a free-standing (100) film of 6 cation layers cut from monoclinic (P21/c) Hf0.5Zr0.5O2, Hf and Zr in alternate planes, with 2 H2O taken up on each face per 27 Å² cell | r2SCAN on r2SCAN+rVV10 geometries (remark: not checked against measurements; sensitive to the arrangement of H) | vacuum-level difference ΔE_vac between the two sides (absolute value) 0.00 eV
free-standing (110) slab of polar orthorhombic (Pca21) HfO2 with 8 cation layers, polar along c, each face carrying 1 HCl per 36 Å² surface cell | r2SCAN+rVV10 (remark: not checked against measurements; sensitive to the arrangement of H) | vacuum-level difference ΔE_vac between the two sides (absolute value) 0.00 eV | Δ(E_vac − E_VBM) relative to the bare film (bulk VBM, mean of the two faces) 1.86 eV
a free-standing (-111) film of 5 cation layers cut from monoclinic (P21/c) ZrO2, with 3 H2O taken up on each face per 44 Å² cell | r2SCAN on r2SCAN+rVV10 geometries (remark: not checked against measurements; sensitive to the arrangement of H) | vacuum-level difference ΔE_vac between the two sides (absolute value) 0.00 eV
a free-standing (100) film of 6 cation layers cut from cubic (fluorite, Fm-3m) CeO2, with 4 H2O taken up on each face per 29 Å² cell | LDA on r2SCAN+rVV10 geometries (remark: not checked against measurements; some molecules are loosely bound and turn easily; sensitive to the arrangement of H) | vacuum-level difference ΔE_vac between the two sides (absolute value) 0.00 eV
free-standing α-Al2O3(11-20) thin film (corundum, R-3c, 6 cation layers), hkl in the 4.8 × 4.8 × 13.0 Å cell setting, 4 H2O/36 Å² adsorbed on each face | r2SCAN on r2SCAN+rVV10 geometries (remark: not checked against measurements; some molecules are loosely bound and turn easily; sensitive to the arrangement of H) | vacuum-level difference ΔE_vac between the two sides (absolute value) 0.52 eV
a free-standing (101) film of 6 cation layers cut from rutile (P42/mnm) TiO2, 2×1 cell, with 2 HCl taken up on each face per 50 Å² cell | LDA on r2SCAN+rVV10 geometries (remark: not checked against measurements; sensitive to the arrangement of H) | vacuum-level difference ΔE_vac between the two sides (absolute value) 0.00 eV
16-cation-layer free-standing (210) slab of NaCl-type MgO (Fm-3m), (2×1) cell, 2 HF(ads)/39 Å² on each side | r2SCAN+rVV10 (remark: not checked against measurements; sensitive to the arrangement of H) | vacuum-level difference ΔE_vac between the two sides (absolute value) 0.00 eV | Δ(E_vac − E_VBM) relative to the bare film (bulk VBM, mean of the two faces) 0.78 eV
(11-20)-cut slab of B4 (wurtzite, P63mc) ZnO with 10 cationic layers and vacuum on both sides, 4 H2O adsorbed on each surface per 29 Å² cell | r2SCAN on r2SCAN+rVV10 geometries (remark: not checked against measurements; some molecules are loosely bound and turn easily; sensitive to the arrangement of H) | vacuum-level difference ΔE_vac between the two sides (absolute value) 0.00 eV